transition-state theory on r²SCAN+rVV10 gives the reaction [CH3S]* + Mo(CO)6 → [CH3S]Mo(CO)5* + CO at a full inhibitor layer of methanethiol (bound by MeSH → CH3S* + ½ H2; 7.8 per nm²) on Mo (110), bare (surface cell area 1.54 nm², p = 10 Pa) (remark: not checked against measurements; from a constrained structure, not a true saddle; with estimated vibrations) a Arrhenius activation energy of the reaction from the adsorbed state (250 °C) of 2.10 eV, a log10 of the prefactor of the reaction from the adsorbed state in s⁻¹ (250 °C) of 9.0, a log10 of the rate constant of the reaction from the adsorbed state in s⁻¹ (250 °C) of -11.2 and a log10 of the reaction probability per collision (250 °C) of -24.3.